DFT results

Q: What does r²SCAN+rVV10 give for Th2AmAs3 in Immm?
A: The plasma frequency ωp is 2.77 eV, the Fermi velocity vF (rms) is 4.40 ×10⁵ m/s, the electrical resistivity times electron MFP is 29.9 ×10⁻¹⁶ Ω m², the lowest plasma frequency ωp is 2.09 eV, the plasma frequency along the direction where it is highest is 3.32 eV and the product of bulk resistivity and mean free path (ρ0λ) along the optimal axis is 22.9 ×10⁻¹⁶ Ω m².

Q: What does DFT (r2SCAN) give for tetragonal Ni5SnS in #123?
A: The plasma frequency ωp is 3.95 eV, the Fermi velocity vF (rms) is 3.49 ×10⁵ m/s, the electrical resistivity times electron MFP is 12.3 ×10⁻¹⁶ Ω m², the lowest plasma frequency ωp is 3.76 eV, the plasma frequency along the direction where it is highest is 4.04 eV and the product of bulk resistivity and mean free path (ρ0λ) along the optimal axis is 11.3 ×10⁻¹⁶ Ω m².

Task: estimate the DFT (r2SCAN) result for Ca3Cu2Ag4 in C2/m.
Answer: plasma frequency ωp 4.88 eV, Fermi velocity vF (rms) 7.59 ×10⁵ m/s, electrical resistivity times electron MFP 16.4 ×10⁻¹⁶ Ω m², lowest plasma frequency ωp 3.78 eV, plasma frequency along the direction where it is highest 5.38 eV and product of bulk resistivity and mean free path (ρ0λ) along the optimal axis 13.7 ×10⁻¹⁶ Ω m²

Q: What does DFT (r2SCAN) give for tetragonal Pd9ZnAl2 in #123?
A: The plasma frequency ωp is 5.25 eV, the Fermi velocity vF (rms) is 4.33 ×10⁵ m/s, the electrical resistivity times electron MFP is 9.19 ×10⁻¹⁶ Ω m², the lowest plasma frequency ωp is 4.98 eV, the plasma frequency along the direction where it is highest is 5.38 eV and the product of bulk resistivity and mean free path (ρ0λ) along the optimal axis is 8.92 ×10⁻¹⁶ Ω m².

Q: What does DFT (r2SCAN) give for tetragonal Co8Ir in #139?
A: The plasma frequency ωp is 6.30 eV, the Fermi velocity vF (rms) is 4.89 ×10⁵ m/s, the electrical resistivity times electron MFP is 7.23 ×10⁻¹⁶ Ω m², the lowest plasma frequency ωp is 6.20 eV, the plasma frequency along the direction where it is highest is 6.35 eV and the product of bulk resistivity and mean free path (ρ0λ) along the optimal axis is 6.58 ×10⁻¹⁶ Ω m².

Q: What does DFT (r2SCAN) give for rhombohedral Ba2Zn15Ga2 in #166?
A: The plasma frequency ωp is 3.46 eV, the Fermi velocity vF (rms) is 6.85 ×10⁵ m/s, the electrical resistivity times electron MFP is 31.0 ×10⁻¹⁶ Ω m², the lowest plasma frequency ωp is 3.28 eV, the plasma frequency along the direction where it is highest is 3.80 eV and the product of bulk resistivity and mean free path (ρ0λ) along the optimal axis is 26.3 ×10⁻¹⁶ Ω m².

Task: estimate the DFT (r2SCAN) result for orthorhombic ZrFe2SiC in #63.
Answer: plasma frequency ωp 2.12 eV, Fermi velocity vF (rms) 2.52 ×10⁵ m/s, electrical resistivity times electron MFP 29.1 ×10⁻¹⁶ Ω m², lowest plasma frequency ωp 2.00 eV, plasma frequency along the direction where it is highest 2.18 eV and product of bulk resistivity and mean free path (ρ0λ) along the optimal axis 27.1 ×10⁻¹⁶ Ω m²

Task: estimate the DFT (r2SCAN) result for orthorhombic Mg5RhAu2 in #55.
Answer: plasma frequency ωp 4.67 eV, Fermi velocity vF (rms) 7.24 ×10⁵ m/s, electrical resistivity times electron MFP 17.8 ×10⁻¹⁶ Ω m², lowest plasma frequency ωp 4.12 eV, plasma frequency along the direction where it is highest 5.15 eV and product of bulk resistivity and mean free path (ρ0λ) along the optimal axis 15.2 ×10⁻¹⁶ Ω m²

Task: estimate the DFT (r2SCAN) result for monoclinic YAg4Zn in #12.
Answer: plasma frequency ωp 3.85 eV, Fermi velocity vF (rms) 5.47 ×10⁵ m/s, electrical resistivity times electron MFP 19.5 ×10⁻¹⁶ Ω m², lowest plasma frequency ωp 3.30 eV, plasma frequency along the direction where it is highest 4.29 eV and product of bulk resistivity and mean free path (ρ0λ) along the optimal axis 16.5 ×10⁻¹⁶ Ω m²

Task: estimate the DFT (r2SCAN) result for tetragonal Y2CuAu3Si4 in #115.
Answer: plasma frequency ωp 3.62 eV, Fermi velocity vF (rms) 6.18 ×10⁵ m/s, electrical resistivity times electron MFP 24.9 ×10⁻¹⁶ Ω m², lowest plasma frequency ωp 2.10 eV, plasma frequency along the direction where it is highest 4.17 eV and product of bulk resistivity and mean free path (ρ0λ) along the optimal axis 19.1 ×10⁻¹⁶ Ω m²

Task: estimate the DFT (r2SCAN) result for orthorhombic CrMnFe14 in #65.
Answer: plasma frequency ωp 4.36 eV, Fermi velocity vF (rms) 3.62 ×10⁵ m/s, electrical resistivity times electron MFP 11.7 ×10⁻¹⁶ Ω m², lowest plasma frequency ωp 4.18 eV, plasma frequency along the direction where it is highest 4.51 eV and product of bulk resistivity and mean free path (ρ0λ) along the optimal axis 9.91 ×10⁻¹⁶ Ω m²

Q: What does DFT (r2SCAN) give for tetragonal Pt4AuZn in #123?
A: The plasma frequency ωp is 6.64 eV, the Fermi velocity vF (rms) is 6.68 ×10⁵ m/s, the electrical resistivity times electron MFP is 8.10 ×10⁻¹⁶ Ω m², the lowest plasma frequency ωp is 5.15 eV, the plasma frequency along the direction where it is highest is 7.27 eV and the product of bulk resistivity and mean free path (ρ0λ) along the optimal axis is 6.73 ×10⁻¹⁶ Ω m².

Task: estimate the DFT (r2SCAN) result for Pt8Au in Immm.
Answer: plasma frequency ωp 6.91 eV, Fermi velocity vF (rms) 4.46 ×10⁵ m/s, electrical resistivity times electron MFP 5.38 ×10⁻¹⁶ Ω m², lowest plasma frequency ωp 6.53 eV, plasma frequency along the direction where it is highest 7.47 eV and product of bulk resistivity and mean free path (ρ0λ) along the optimal axis 4.51 ×10⁻¹⁶ Ω m²

Q: What does DFT (r2SCAN) give for orthorhombic Sc2CuAl3 in #25?
A: The plasma frequency ωp is 4.22 eV, the Fermi velocity vF (rms) is 4.37 ×10⁵ m/s, the electrical resistivity times electron MFP is 13.6 ×10⁻¹⁶ Ω m², the lowest plasma frequency ωp is 3.71 eV, the plasma frequency along the direction where it is highest is 5.06 eV and the product of bulk resistivity and mean free path (ρ0λ) along the optimal axis is 10.3 ×10⁻¹⁶ Ω m².

Task: estimate the DFT (r2SCAN) result for Sr2PdAg3Sn4 in P-4m2.
Answer: plasma frequency ωp 5.05 eV, Fermi velocity vF (rms) 7.31 ×10⁵ m/s, electrical resistivity times electron MFP 14.8 ×10⁻¹⁶ Ω m², lowest plasma frequency ωp 3.35 eV, plasma frequency along the direction where it is highest 5.71 eV and product of bulk resistivity and mean free path (ρ0λ) along the optimal axis 11.8 ×10⁻¹⁶ Ω m²

Task: estimate the r²SCAN+rVV10 result for Ca2Sc3Bi4 in P21/c.
Answer: plasma frequency ωp 0.95 eV, Fermi velocity vF (rms) 1.54 ×10⁵ m/s, electrical resistivity times electron MFP 92.5 ×10⁻¹⁶ Ω m², lowest plasma frequency ωp 0.92 eV, plasma frequency along the direction where it is highest 0.98 eV and product of bulk resistivity and mean free path (ρ0λ) along the optimal axis 88.1 ×10⁻¹⁶ Ω m²

Q: What does DFT (r2SCAN) give for rhombohedral NbZn3Ga3 in #166?
A: The plasma frequency ωp is 5.63 eV, the Fermi velocity vF (rms) is 10.1 ×10⁵ m/s, the electrical resistivity times electron MFP is 15.9 ×10⁻¹⁶ Ω m², the lowest plasma frequency ωp is 4.90 eV, the plasma frequency along the direction where it is highest is 5.97 eV and the product of bulk resistivity and mean free path (ρ0λ) along the optimal axis is 14.4 ×10⁻¹⁶ Ω m².

Task: estimate the DFT (r2SCAN) result for tetragonal Sr2AgIn4Ga3 in #115.
Answer: plasma frequency ωp 4.21 eV, Fermi velocity vF (rms) 7.62 ×10⁵ m/s, electrical resistivity times electron MFP 22.6 ×10⁻¹⁶ Ω m², lowest plasma frequency ωp 2.40 eV, plasma frequency along the direction where it is highest 4.87 eV and product of bulk resistivity and mean free path (ρ0λ) along the optimal axis 17.4 ×10⁻¹⁶ Ω m²

Task: estimate the DFT (r2SCAN) result for tetragonal Ag8Si in #139.
Answer: plasma frequency ωp 6.12 eV, Fermi velocity vF (rms) 9.73 ×10⁵ m/s, electrical resistivity times electron MFP 13.4 ×10⁻¹⁶ Ω m², lowest plasma frequency ωp 5.93 eV, plasma frequency along the direction where it is highest 6.48 eV and product of bulk resistivity and mean free path (ρ0λ) along the optimal axis 11.6 ×10⁻¹⁶ Ω m²

Task: estimate the DFT (r2SCAN) result for orthorhombic TaNiP2 in #62.
Answer: plasma frequency ωp 2.86 eV, Fermi velocity vF (rms) 4.07 ×10⁵ m/s, electrical resistivity times electron MFP 26.0 ×10⁻¹⁶ Ω m², lowest plasma frequency ωp 2.39 eV, plasma frequency along the direction where it is highest 3.22 eV and product of bulk resistivity and mean free path (ρ0λ) along the optimal axis 21.8 ×10⁻¹⁶ Ω m²

Task: estimate the DFT (r2SCAN) result for orthorhombic Sr4Au3Ge in #25.
Answer: plasma frequency ωp 3.02 eV, Fermi velocity vF (rms) 3.72 ×10⁵ m/s, electrical resistivity times electron MFP 22.8 ×10⁻¹⁶ Ω m², lowest plasma frequency ωp 2.25 eV, plasma frequency along the direction where it is highest 3.52 eV and product of bulk resistivity and mean free path (ρ0λ) along the optimal axis 16.1 ×10⁻¹⁶ Ω m²

Task: estimate the DFT (r2SCAN) result for orthorhombic Y6Ir2Sn in #71.
Answer: plasma frequency ωp 1.67 eV, Fermi velocity vF (rms) 2.33 ×10⁵ m/s, electrical resistivity times electron MFP 45.7 ×10⁻¹⁶ Ω m², lowest plasma frequency ωp 1.38 eV, plasma frequency along the direction where it is highest 1.81 eV and product of bulk resistivity and mean free path (ρ0λ) along the optimal axis 36.3 ×10⁻¹⁶ Ω m²

Q: What does DFT (r2SCAN) give for inverse Heusler Fe2CoGa?
A: The plasma frequency ωp is 6.43 eV, the Fermi velocity vF (rms) is 5.23 ×10⁵ m/s, the electrical resistivity times electron MFP is 8.25 ×10⁻¹⁶ Ω m² and the current spin polarization is 76 %.

Q: What does DFT (r2SCAN) give for monoclinic Sr3In2Sn4 in #12?
A: The plasma frequency ωp is 2.81 eV, the Fermi velocity vF (rms) is 5.11 ×10⁵ m/s, the electrical resistivity times electron MFP is 32.8 ×10⁻¹⁶ Ω m², the lowest plasma frequency ωp is 1.96 eV, the plasma frequency along the direction where it is highest is 3.66 eV and the product of bulk resistivity and mean free path (ρ0λ) along the optimal axis is 18.9 ×10⁻¹⁶ Ω m².